Relaxed structures from a DFT study of interstitial O near the interface of SiO2 on 4H-SiC(1-100)

They can include metastable forms and reference structures, such as a clean host or a free molecule. Learned potentials proposed many of the starting structures, and made any amorphous part.

A periodic cell (C80H4O70Si112, charge -1, net moment 1 μB), relaxed in r2SCAN:
266
Lattice="12.3112 0 0 0 10.0772 0 -0.1149 0.7693 25.09" pbc="T T T"
Si 7.604 5.163 0.155
Si 4.51 5.259 0.196
C 7.74 7.068 0.214
C 4.561 7.155 0.233
H 3.024 9.997 0.183
Si 10.735 5.144 0.344
Si 1.463 5.283 0.327
C 1.464 7.17 0.266
C 10.721 7.038 0.373
C 6.068 4.556 1.049
Si 6.075 2.669 1.124
Si 3.006 2.769 1.131
C 9.137 4.542 1.126
Si 6.136 7.756 1.068
Si 12.278 2.648 1.17
Si 9.173 2.701 1.232
C 12.282 4.532 1.186
C 3.013 4.657 1.204
Si 3.031 7.747 1.158
Si 9.194 7.753 1.203
Si 12.259 7.753 1.195
C 3.025 9.618 1.215
C 6.149 9.638 1.179
C 9.185 9.649 1.198
C 12.219 9.634 1.208
Si 1.483 0.187 2.049
Si 4.579 0.191 2.027
C 1.51 2.079 2.046
C 4.535 2.091 2.013
Si 7.65 0.18 2.09
Si 10.71 0.182 2.108
C 7.618 2.077 2.065
C 10.729 2.078 2.087
Si 6.103 5.205 2.871
Si 9.169 5.21 2.911
C 3.034 7.129 2.947
C 6.14 7.104 2.871
Si 3.031 5.242 2.958
Si 12.27 5.197 2.955
C 9.199 7.105 2.959
C 12.272 7.098 2.958
Si 1.501 2.702 3.823
Si 4.56 2.704 3.798
Si 7.639 2.7 3.824
Si 10.73 2.701 3.841
C 4.577 4.593 3.811
C 7.637 4.587 3.805
C 10.715 4.588 3.824
Si 1.499 7.742 3.837
Si 4.593 7.744 3.79
Si 7.654 7.73 3.816
Si 10.736 7.729 3.844
C 1.489 9.631 3.833
C 4.584 9.633 3.814
C 1.497 4.591 3.854
C 7.659 9.619 3.854
C 10.727 9.618 3.867
Si 3.039 0.18 4.702
Si 6.115 0.182 4.709
Si 9.193 0.179 4.738
Si 12.27 0.182 4.729
C 3.034 2.077 4.707
C 6.102 2.076 4.695
C 9.188 2.076 4.723
C 12.27 2.08 4.721
Si 1.497 5.225 5.622
Si 4.583 5.224 5.584
Si 7.653 5.223 5.585
Si 10.728 5.224 5.6
C 1.502 7.119 5.622
C 4.592 7.121 5.582
C 7.663 7.116 5.598
C 10.74 7.115 5.62
Si 3.036 2.705 6.474
Si 6.117 2.704 6.46
Si 9.2 2.706 6.493
Si 12.268 2.707 6.49
C 3.047 4.596 6.5
C 6.115 4.591 6.47
C 9.197 4.595 6.488
C 12.26 4.596 6.506
Si 3.053 7.742 6.487
Si 6.129 7.744 6.476
Si 9.201 7.743 6.495
Si 12.274 7.743 6.51
C 3.041 9.63 6.485
C 6.126 9.632 6.485
C 9.206 9.632 6.51
C 12.275 9.631 6.505
C 4.582 2.079 7.333
C 1.491 2.082 7.365
C 7.656 2.082 7.359
C 10.742 2.09 7.402
Si 1.502 10.264 7.378
Si 4.585 10.261 7.356
Si 7.666 10.265 7.375
Si 10.745 10.268 7.399
Si 6.121 5.227 8.236
C 6.143 7.12 8.248
Si 3.053 5.226 8.285
Si 9.205 5.231 8.267
Si 12.259 5.229 8.287
C -0.039 7.122 8.296
C 3.061 7.12 8.277
C 9.21 7.125 8.273
Si 1.487 2.703 9.133
Si 4.592 2.71 9.085
Si 7.661 2.713 9.126
C 7.654 4.6 9.104
Si 4.622 7.737 9.145
C 4.598 9.621 9.123
C 7.681 9.639 9.149
Si 10.749 2.718 9.19
C 1.489 4.593 9.154
C 4.608 4.598 9.172
C 10.725 4.61 9.216
Si 1.514 7.748 9.159
Si 7.675 7.753 9.153
Si 10.732 7.753 9.187
C 1.504 9.634 9.157
C 10.757 9.643 9.179
C 3.052 2.055 9.921
C 6.108 2.077 9.966
C 9.194 2.087 10.026
Si 3.064 10.234 10.007
Si 6.13 10.27 9.997
Si 9.219 10.281 10.05
C -0.014 2.103 10.113
Si -0.019 10.276 10.085
Si 1.489 5.243 10.921
Si 7.649 5.243 10.851
C 1.523 7.134 10.938
C 4.669 7.121 10.932
C 7.685 7.142 10.935
Si 4.652 5.227 10.985
Si 10.722 5.265 11.023
C 10.719 7.158 10.993
Si 3.042 2.71 11.62
Si 6.071 2.686 11.72
C 3.038 4.599 11.749
Si 9.212 2.696 11.798
C 9.124 4.573 11.78
Si 3.116 7.709 11.778
Si -0.025 7.771 11.816
Si 6.18 7.81 11.83
C 3.087 9.579 11.785
C 6.145 9.684 11.764
C 9.232 9.705 11.838
Si -0.009 2.764 11.932
C 6.21 4.559 11.865
C -0.038 4.658 11.926
Si 9.185 7.827 11.867
C -0.005 9.634 11.88
C 4.521 2.1 12.598
C 7.608 2.126 12.636
C 1.62 2.059 12.658
C 10.739 2.101 12.714
Si 1.586 10.23 12.685
Si 4.599 10.286 12.655
Si 7.658 10.337 12.673
Si 10.781 10.306 12.787
O 8.701 4.949 13.153
O 3.285 6.945 13.236
O 12.235 7.108 13.317
Si 7.157 4.46 13.537
Si 2.998 5.351 13.457
O 6.395 7.496 13.454
O 8.991 7.565 13.492
Si 0.086 5.509 13.615
H 10.671 2.483 13.742
O 7.309 2.843 13.89
O 2.135 2.529 13.96
Si 3.78 2.789 14.138
H 4.635 9.824 14.058
O 1.57 5.262 14.195
O 1.793 9.71 14.2
O 7.623 9.72 14.181
O 4.016 4.42 14.322
Si 7.673 8.089 14.324
O 10.903 9.864 14.355
O 11.39 5.053 14.783
O 6.659 5.14 14.877
O 4.244 2.114 15.501
Si 1.857 9.036 15.667
O 2.88 7.778 15.792
O 7.69 7.8 15.903
Si 11.266 9.401 15.874
O 0.338 8.557 15.956
Si 11.343 4.667 16.358
Si 6.149 5.209 16.413
O 11.022 3.08 16.453
O 5.133 6.466 16.491
O 10.078 8.519 16.457
O 2.366 10.181 16.699
O 11.486 0.59 16.841
Si 4.228 2.882 16.933
Si 4.06 7.582 16.912
O 5.507 3.838 16.977
O 10.148 5.475 17.047
O 2.966 3.883 17.082
O 0.46 4.918 17.116
Si 8.621 8.384 17.148
O 4.681 9.092 17.148
O 7.465 5.3 17.287
Si 11.703 2.024 17.48
O 0.955 2.409 17.668
O 8.086 9.831 17.669
Si 3.623 10.21 17.744
Si 1.539 3.915 17.824
O 4.211 1.631 17.959
Si 8.851 5.6 18.011
O 3.347 7.163 18.304
O 8.749 7.214 18.293
O 11.079 2.189 18.95
O 8.986 4.448 19.153
O 3.112 9.671 19.176
Si 8.101 10.274 19.283
O 1.8 4.308 19.366
O 7.96 1.87 19.634
Si 3.367 8.122 19.634
O 9.668 9.87 19.57
O 7.046 9.199 19.845
Si 8.573 3.309 20.275
O 4.808 8.012 20.277
O 11.703 8.204 20.351
O 2.081 7.682 20.493
Si 11.273 2.194 20.561
Si 10.671 9.42 20.738
Si 1.204 4.36 20.87
O 0.41 5.771 21.029
O 11.538 0.683 21.086
O 9.891 2.83 21.104
O 0.186 3.12 21.055
Si 0.613 7.383 21.072
O 7.003 6.838 21.221
Si 6.153 8.292 21.201
O 7.769 4.264 21.366
O 6.658 9.709 21.847
O 2.432 4.159 21.945
O 9.671 9.006 21.929
Si 7.777 5.737 22.113
O 9.251 6.451 22.385
O 0.586 7.883 22.6
O 5.319 7.912 22.678
Si 9.353 7.934 23.062
O 2.898 8.955 23.175
Si 2.724 4.497 23.499
Si 4.445 8.793 23.645
O 7.299 5.484 23.68
Si 1.374 8.778 23.668
O 0.744 10.296 23.706
O 4.075 5.384 23.789
O 4.971 10.358 23.765
O 7.639 0.918 23.921
O 10.478 0.873 23.906
O 1.437 5.411 23.919
O 7.991 8.273 23.935
H 10.694 5.489 24.029
O 10.633 8.158 24.055
Si 6.14 1.063 24.55
Si 11.964 1.033 24.577
Si 9.061 1.212 24.622
O 2.819 3.243 24.577
O 5.894 2.678 24.749
O -0.108 2.652 24.784
O 9.091 2.837 24.825

A periodic cell (C80H4O70Si112, charge -1, net moment 1 μB), relaxed in r2SCAN:
266
Lattice="12.3112 0 0 0 10.0772 0 -0.1149 0.7693 25.09" pbc="T T T"
Si 7.67 5.059 0.118
Si 4.49 5.325 0.193
C 7.949 6.866 0.242
C 1.42 7.202 0.198
C 4.432 7.227 0.207
H 2.976 10.056 0.186
Si 10.721 5.145 0.302
Si 1.442 5.313 0.287
C 10.693 7.033 0.273
C 6.059 4.606 1.024
Si 6.049 2.716 1.129
Si 12.249 2.667 1.149
Si 2.977 2.823 1.12
C 9.164 4.51 1.136
Si 2.934 7.795 1.13
Si 12.214 7.772 1.102
Si 5.871 7.916 1.133
Si 9.165 2.682 1.234
C 12.267 4.554 1.158
C 2.989 4.706 1.187
Si 9.242 7.737 1.201
C 9.131 9.636 1.188
C 2.969 9.668 1.214
C 12.174 9.651 1.179
C 6.046 9.751 1.228
Si 1.428 0.222 2.038
C 1.478 2.113 2.029
C 4.492 2.16 2.017
Si 7.602 0.203 2.098
Si 10.672 0.185 2.096
Si 4.498 0.278 2.055
C 7.594 2.101 2.067
C 10.713 2.074 2.083
Si 6.081 5.25 2.843
Si 9.154 5.22 2.901
Si 12.242 5.219 2.927
Si 2.999 5.28 2.944
C 12.228 7.121 2.899
C 2.987 7.168 2.926
C 6.085 7.159 2.855
C 9.18 7.116 2.966
Si 1.468 2.731 3.813
Si 7.611 2.728 3.821
Si 10.707 2.716 3.834
Si 4.526 2.75 3.801
C 1.469 4.619 3.84
C 4.552 4.639 3.798
C 7.608 4.619 3.79
C 10.698 4.603 3.815
Si 10.712 7.743 3.835
Si 1.45 7.769 3.812
Si 4.536 7.784 3.796
Si 7.626 7.757 3.799
C 1.446 9.659 3.824
C 4.533 9.674 3.825
C 7.624 9.643 3.856
C 10.694 9.633 3.86
Si 2.993 0.21 4.709
Si 6.077 0.21 4.711
Si 9.163 0.198 4.735
Si 12.235 0.203 4.727
C 2.999 2.108 4.704
C 6.07 2.106 4.69
C 9.161 2.098 4.718
C 12.243 2.099 4.718
Si 1.47 5.246 5.611
Si 7.628 5.245 5.574
Si 10.709 5.239 5.591
Si 4.557 5.252 5.576
C 1.469 7.141 5.604
C 4.558 7.148 5.579
C 7.633 7.137 5.584
C 10.72 7.13 5.613
Si 3.007 2.726 6.473
Si 6.09 2.724 6.457
Si 9.177 2.722 6.49
Si 12.244 2.724 6.488
C 3.021 4.617 6.493
C 6.09 4.612 6.461
C 9.174 4.612 6.478
C 12.239 4.612 6.501
Si 3.018 7.762 6.483
Si 6.102 7.765 6.471
Si 9.178 7.758 6.486
Si 12.248 7.758 6.508
C 9.182 9.647 6.508
C 12.246 9.647 6.506
C 3.006 9.651 6.489
C 6.097 9.652 6.485
C 4.555 2.096 7.33
C 1.464 2.097 7.367
C 7.632 2.096 7.354
C 10.719 2.104 7.401
Si 1.472 10.279 7.385
Si 4.555 10.277 7.358
Si 7.641 10.279 7.374
Si 10.721 10.281 7.403
Si 6.1 5.24 8.231
C 6.122 7.133 8.244
Si 3.031 5.239 8.281
Si 9.187 5.242 8.259
Si 12.241 5.24 8.283
C 3.037 7.134 8.272
C 9.191 7.136 8.267
C 12.254 7.133 8.294
Si 1.464 2.712 9.136
Si 4.569 2.718 9.084
Si 7.642 2.72 9.122
C 7.635 4.608 9.095
Si 4.601 7.746 9.146
C 4.574 9.631 9.127
C 7.661 9.647 9.148
Si 10.731 2.726 9.191
C 1.47 4.602 9.154
C 4.588 4.608 9.167
C 10.709 4.617 9.211
Si 1.493 7.757 9.161
Si 7.656 7.761 9.152
Si 10.713 7.761 9.187
C 1.48 9.643 9.165
C 10.74 9.651 9.186
C 3.03 2.061 9.922
C 6.09 2.082 9.959
C 9.176 2.089 10.023
Si 3.041 10.24 10.018
Si 6.111 10.275 9.999
C -0.034 2.111 10.122
Si -0.036 10.283 10.102
Si 9.2 10.284 10.055
Si 7.638 5.245 10.843
Si 1.474 5.246 10.923
C 1.51 7.138 10.94
C 4.655 7.124 10.934
C 7.672 7.144 10.936
Si 4.638 5.229 10.983
Si 10.712 5.267 11.019
C 10.706 7.161 10.995
Si 3.024 2.707 11.624
Si 6.059 2.685 11.713
C 3.025 4.599 11.75
Si 9.201 2.691 11.795
C 9.117 4.568 11.767
Si 3.103 7.709 11.784
Si -0.037 7.775 11.819
Si 6.169 7.809 11.839
C 3.07 9.579 11.8
C 6.133 9.683 11.766
C 9.219 9.703 11.847
Si -0.022 2.761 11.947
C 6.202 4.559 11.858
C -0.051 4.658 11.933
Si 9.171 7.826 11.874
C -0.014 9.637 11.905
C 4.51 2.098 12.585
C 7.596 2.12 12.63
C 1.61 2.052 12.679
C 10.723 2.095 12.727
Si 1.581 10.218 12.735
Si 4.589 10.285 12.658
Si 7.644 10.331 12.682
Si 10.766 10.297 12.811
O 8.703 4.946 13.138
O 3.275 6.944 13.242
O 12.232 7.113 13.318
Si 7.161 4.454 13.522
Si 2.995 5.348 13.46
O 6.39 7.499 13.465
O 8.982 7.562 13.501
Si 0.083 5.516 13.619
H 10.647 2.487 13.751
O 7.303 2.84 13.882
O 2.137 2.538 13.971
Si 3.786 2.786 14.129
H 4.633 9.829 14.061
O 1.566 5.257 14.195
O 7.614 9.715 14.194
O 4.025 4.416 14.312
Si 7.67 8.084 14.346
O 1.815 9.698 14.258
O 10.878 9.834 14.379
O 11.392 5.09 14.803
O 6.697 5.137 14.866
O 4.283 2.077 15.463
Si 1.865 8.982 15.723
O 2.876 7.706 15.855
O 7.709 7.788 15.93
Si 11.265 9.372 15.897
O 0.329 8.51 15.961
O 11.111 3.05 16.387
Si 11.4 4.646 16.362
Si 6.203 5.166 16.404
O 5.191 6.424 16.454
O 10.062 8.546 16.541
O 11.539 0.567 16.84
O 2.374 10.076 16.815
Si 4.284 2.837 16.897
O 5.569 3.783 16.948
Si 4.131 7.543 16.907
O 3.034 3.859 17.004
O 0.527 4.892 17.106
O 10.211 5.397 17.122
O 4.745 9.067 17.054
Si 8.614 8.299 17.224
O 7.533 5.223 17.264
Si 11.786 2.014 17.435
O 1.041 2.379 17.614
Si 1.627 3.885 17.776
Si 3.713 10.146 17.763
O 4.254 1.594 17.926
O 7.984 9.629 17.916
Si 8.889 5.497 18.053
O 8.774 7.11 18.344
O 3.572 7.13 18.363
O 11.169 2.238 18.9
O 8.995 4.357 19.203
O 3.419 9.6 19.249
O 1.954 4.255 19.308
O 9.885 9.799 19.514
Si 8.274 10.161 19.465
O 8.107 1.743 19.683
Si 3.782 8.058 19.709
O 0.005 8.356 19.971
O 5.276 7.953 20.21
Si 8.687 3.17 20.311
O 7.317 9.331 20.449
Si 11.43 2.198 20.504
Si 11.1 9.345 20.49
O 2.554 7.597 20.669
Si 1.343 4.395 20.799
O 11.786 0.681 20.949
O 0.629 5.849 20.88
Si 0.972 7.441 20.942
O 0.289 3.188 21
O 10.04 2.742 21.107
O 6.935 6.428 21.223
O 7.824 3.962 21.444
Si 6.586 8.071 21.37
O 10.385 8.5 21.613
O 2.527 4.189 21.921
Si 7.853 5.455 22.126
O 9.342 6.153 22.265
O 0.675 7.941 22.458
Si 9.418 7.762 22.645
O 5.44 8.239 22.583
O 7.918 8.289 22.554
O 2.912 9.048 23.142
Si 2.752 4.547 23.478
Si 1.381 8.82 23.598
Si 4.455 8.909 23.611
O 7.367 5.269 23.69
O 0.703 10.316 23.673
O 4.08 5.469 23.775
O 4.935 10.484 23.751
O 7.588 0.887 23.897
O 10.437 0.86 23.87
O 1.44 5.436 23.881
H 10.682 5.451 24.001
O 10.321 8.159 23.985
Si 11.921 1.05 24.546
Si 6.111 1.121 24.575
Si 9.019 1.183 24.602
O 2.835 3.299 24.565
O 5.904 2.738 24.75
O 12.162 2.668 24.761
O 9.054 2.804 24.831
O 6.796 8.416 24.969

A periodic cell (C80H4O70Si112, charge -1, net moment 1 μB), relaxed in r2SCAN:
266
Lattice="12.3112 0 0 0 10.0772 0 -0.1149 0.7693 25.09" pbc="T T T"
C 4.588 7.218 0.132
Si 7.622 5.186 0.164
Si 4.529 5.324 0.163
C 7.763 7.091 0.196
H 3.047 10.034 0.176
Si 1.481 5.301 0.32
C 1.474 7.185 0.254
Si 10.751 5.154 0.358
C 10.743 7.046 0.383
C 6.08 4.595 1.049
Si 6.134 7.785 1.016
Si 6.099 2.715 1.141
Si 3.03 2.797 1.127
C 9.151 4.555 1.131
Si 3.074 7.772 1.101
Si 9.184 2.712 1.233
Si 12.296 2.659 1.167
C 12.301 4.543 1.185
C 3.036 4.686 1.188
Si 9.208 7.769 1.197
Si 12.28 7.766 1.197
C 3.043 9.643 1.203
C 12.233 9.647 1.207
C 6.175 9.67 1.181
C 9.193 9.666 1.193
Si 1.503 0.203 2.042
Si 4.596 0.214 2.02
C 1.529 2.097 2.039
C 4.554 2.115 2.011
Si 7.665 0.2 2.1
Si 10.723 0.196 2.104
C 7.636 2.099 2.078
C 10.743 2.091 2.083
C 6.152 7.132 2.848
Si 6.114 5.235 2.865
Si 9.181 5.224 2.914
Si 3.049 5.266 2.943
C 3.053 7.152 2.918
Si 12.286 5.21 2.954
C 9.211 7.12 2.954
C 12.287 7.111 2.959
Si 1.516 2.717 3.819
Si 4.574 2.722 3.798
Si 7.653 2.719 3.832
Si 10.743 2.714 3.84
C 1.515 4.606 3.848
C 4.589 4.612 3.807
C 7.646 4.606 3.806
C 10.728 4.601 3.824
Si 7.662 7.745 3.807
Si 10.749 7.741 3.842
Si 1.52 7.756 3.824
Si 4.606 7.761 3.774
C 1.502 9.645 3.829
C 4.597 9.652 3.81
C 7.673 9.634 3.859
C 10.738 9.631 3.865
Si 3.051 0.193 4.7
Si 6.125 0.196 4.71
Si 9.205 0.191 4.741
Si 12.284 0.193 4.726
C 3.047 2.09 4.706
C 6.114 2.091 4.698
C 9.202 2.089 4.727
C 12.284 2.091 4.719
Si 1.509 5.235 5.618
Si 4.592 5.237 5.58
Si 7.66 5.236 5.585
Si 10.738 5.233 5.6
C 1.514 7.13 5.615
C 4.601 7.133 5.574
C 7.67 7.128 5.594
C 10.748 7.124 5.619
Si 3.045 2.713 6.474
Si 6.125 2.712 6.462
Si 9.21 2.714 6.497
Si 12.278 2.715 6.489
C 3.055 4.604 6.5
C 6.122 4.6 6.47
C 9.205 4.603 6.489
C 12.27 4.604 6.505
Si -0.028 7.75 6.506
Si 3.062 7.749 6.484
Si 6.135 7.753 6.473
Si 9.208 7.751 6.494
C -0.029 9.638 6.506
C 3.049 9.639 6.486
C 6.132 9.64 6.488
C 9.215 9.639 6.514
C 4.589 2.085 7.335
C 1.499 2.087 7.367
C 7.664 2.087 7.362
C 10.752 2.095 7.405
Si 1.509 10.269 7.38
Si 4.59 10.266 7.359
Si 7.672 10.27 7.377
Si 10.753 10.273 7.403
Si 6.125 5.23 8.237
C 6.147 7.123 8.249
Si 3.057 5.229 8.285
Si 9.21 5.234 8.268
Si 12.264 5.232 8.287
C -0.035 7.125 8.296
C 3.065 7.124 8.276
C 9.213 7.128 8.276
Si 1.49 2.703 9.135
Si 4.595 2.709 9.087
Si 7.665 2.713 9.129
C 7.658 4.6 9.105
Si 4.625 7.737 9.147
C 4.598 9.621 9.13
Si 10.754 2.719 9.193
C 1.492 4.593 9.158
C 4.611 4.598 9.174
C 10.73 4.611 9.219
Si 1.517 7.748 9.16
Si 7.677 7.753 9.157
Si 10.734 7.754 9.191
C 1.505 9.635 9.164
C 7.683 9.639 9.153
C 10.761 9.643 9.186
C 3.055 2.051 9.924
C 6.111 2.074 9.968
C 9.198 2.084 10.03
Si 3.063 10.231 10.018
Si 6.131 10.268 10.002
C -0.012 2.102 10.118
Si -0.018 10.275 10.095
Si 9.22 10.278 10.055
Si 1.488 5.238 10.925
Si 7.651 5.238 10.852
C 1.523 7.13 10.941
C 4.669 7.117 10.935
C 7.685 7.137 10.944
Si 4.652 5.223 10.987
Si 10.723 5.261 11.027
C 10.716 7.154 11.002
Si 3.04 2.701 11.622
Si 6.07 2.678 11.722
Si 9.213 2.688 11.802
C 3.039 4.589 11.753
C 9.126 4.565 11.783
Si 3.116 7.699 11.782
Si -0.025 7.766 11.821
Si 6.178 7.803 11.839
C 3.078 9.57 11.806
C 6.142 9.677 11.77
C 9.227 9.697 11.847
Si -0.011 2.757 11.937
C 6.211 4.551 11.866
C -0.04 4.652 11.936
Si 9.18 7.82 11.884
C -0.012 9.629 11.896
C 4.519 2.09 12.6
C 7.608 2.116 12.638
C 1.615 2.052 12.66
C 10.738 2.091 12.726
Si 1.576 10.223 12.71
Si 4.597 10.277 12.663
Si 7.653 10.328 12.683
Si 10.768 10.294 12.804
O 8.702 4.944 13.156
O 3.293 6.923 13.233
O 12.242 7.105 13.323
Si 7.158 4.448 13.532
Si 2.998 5.334 13.461
O 6.387 7.493 13.467
O 8.977 7.562 13.515
Si 0.086 5.506 13.625
H 10.669 2.481 13.751
O 7.313 2.834 13.892
O 2.125 2.529 13.959
Si 3.771 2.771 14.139
H 4.635 9.818 14.067
O 1.57 5.25 14.201
O 1.743 9.736 14.248
O 7.613 9.717 14.197
O 4.011 4.399 14.334
Si 7.659 8.086 14.349
O 10.839 9.832 14.375
O 11.39 5.078 14.808
O 6.652 5.117 14.873
O 4.209 2.056 15.491
O 2.812 7.723 15.716
Si 1.786 8.987 15.684
O 7.653 7.801 15.937
Si 11.203 9.395 15.902
O 0.256 8.51 15.959
O 11.042 3.072 16.445
Si 11.352 4.662 16.375
Si 6.124 5.136 16.402
O 5.069 6.363 16.465
O 9.972 8.633 16.577
O 11.517 0.592 16.826
Si 3.987 7.491 16.831
O 2.311 10.049 16.803
Si 4.225 2.798 16.934
O 5.519 3.741 16.958
O 2.987 3.825 17.107
O 0.477 4.903 17.126
O 10.145 5.432 17.098
O 4.659 8.979 17.07
Si 8.523 8.341 17.244
O 7.443 5.254 17.274
Si 11.713 2.019 17.479
O 0.959 2.398 17.7
Si 1.556 3.901 17.839
Si 3.645 10.089 17.754
O 4.213 1.525 17.938
O 7.827 9.651 17.936
Si 8.818 5.522 18.031
O 3.205 7.088 18.19
O 8.704 7.132 18.34
O 11.058 2.166 18.938
O 8.922 4.349 19.158
O 3.318 9.517 19.228
O 1.823 4.31 19.374
Si 8.052 10.179 19.502
Si 3.421 7.92 19.584
O 9.645 9.796 19.596
O 7.925 1.777 19.786
O 4.898 7.476 20.057
Si 8.573 3.244 20.335
O 11.758 8.171 20.309
O 7.093 9.249 20.423
Si 11.298 2.163 20.544
O 2.147 7.57 20.503
Si 10.72 9.371 20.722
Si 1.22 4.34 20.875
O 11.576 0.644 21.037
O 0.215 3.085 21.03
O 0.404 5.737 21.043
O 9.923 2.785 21.118
Si 0.652 7.344 21.064
Si 6.021 8.116 21.101
O 7.021 6.742 21.193
O 7.805 4.199 21.434
O 4.881 9.36 21.652
O 2.446 4.149 21.949
O 9.742 8.97 21.933
Si 7.808 5.697 22.13
O 9.281 6.423 22.38
O 0.599 7.888 22.572
O 5.608 7.87 22.786
Si 9.414 7.899 23.065
O 2.886 8.959 23.153
Si 4.498 8.981 23.368
Si 2.746 4.512 23.499
O 7.323 5.489 23.694
Si 1.377 8.782 23.657
O 0.738 10.299 23.693
O 4.093 5.409 23.765
O 4.961 10.507 23.812
O 7.642 0.914 23.873
O 10.483 0.878 23.899
O 1.454 5.422 23.912
O 8.057 8.286 23.916
H 10.703 5.498 24.042
O 10.688 8.135 24.058
Si 11.972 1.04 24.574
Si 6.17 1.131 24.577
Si 9.063 1.216 24.611
O 2.847 3.261 24.575
O -0.101 2.661 24.779
O 5.967 2.745 24.759
O 9.082 2.838 24.825
